DFT results

- A15 SnNb<sub>3</sub>, Ca substitutional on Nb, 1 in 24: SevenNet-0 (machine-learned potential) substitution energy 1.18 eV
- fluorite-type Sn<sub>2</sub>Pt, Pb substitutional on Sn, 1 in 16: r2SCAN meta-GGA substitution energy 0.33 eV
- Mn5Si3 in P63/mcm, Co substituting for Mn (15-fold site), 1 in 20: r2SCAN meta-GGA (remark: doubtful: it includes the strain energy of another functional's geometry) substitution energy -5.54 eV
- W-Rh compound WRh<sub>3</sub> in P6<sub>3</sub>/mmc, vanadium substitutional on W, 1 in 6: DFT-LDA (remark: doubtful: it includes the strain energy of another functional's geometry) substitution energy -0.48 eV
- Sr2PdIn2Sn4 in I4/mmm, Ba substituting for Sr, 1 in 8: HSE06 hybrid DFT substitution energy -0.27 eV
- GeSiCSn in Cm, In substitutional on Ge (site 1 of 3), 1 in 6: optB86b-vdW (remark: doubtful: it includes the strain energy of another functional's geometry) substitution energy 1.18 eV
- indium gallium aluminum antimonide (In<sub>4</sub>GaAlSb<sub>6</sub>) in C2, Si substitutional on In (site 2 of 4), 1 in 12: HSE06 hybrid DFT substitution energy 1.05 eV
- yttrium scandium sulfide (Y<sub>4</sub>ScS<sub>4</sub>) in I4/m, In substitutional on Sc, 1 in 4: PET-OMAD-S (machine-learned potential) substitution energy 2.20 eV
- Zr<sub>3</sub>GeO<sub>8</sub> in Fmm2, Br substitutional on O (4-fold site), 1 in 16: TM (remark: doubtful: it includes the strain energy of another functional's geometry) substitution energy 6.37 eV
- Cu2ZnSnS4 in I-4, Ag substituting for Sn, 1 in 4: r2SCAN meta-GGA substitution energy 1.80 eV
- magnesium copper tin telluride (MgCu<sub>2</sub>SnTe<sub>4</sub>) in I-42m, Bi substitutional on Sn, 1 in 4: HSE06 hybrid DFT substitution energy 1.04 eV
- Mo<sub>4</sub>W<sub>2</sub>C<sub>5</sub>Si in P3m1, Sb substitutional on Si, 1 in 4: PET-OMat-S (machine-learned potential) substitution energy 2.34 eV
- B11 AuTi in P4/nmm, In substitutional on Ti, 1 in 16: MACE-MPA-0 (machine-learned potential) substitution energy 0.96 eV
- Ti-W compound TiW in R3, Nb substitutional on Ti (12-fold site), 1 in 16: r2SCAN meta-GGA substitution energy 0.35 eV
- niobium selenide (NbSe<sub>2</sub>) in P6<sub>3</sub>/mmc, Al substitutional on Nb (site 1 of 2), 1 in 12: r2SCAN+D3(BJ) substitution energy 1.17 eV
- AgNO<sub>3</sub> in P2<sub>1</sub>2<sub>1</sub>2, Pb substitutional on Ag, 1 in 8: r2SCAN+SOC substitution energy 0.00 eV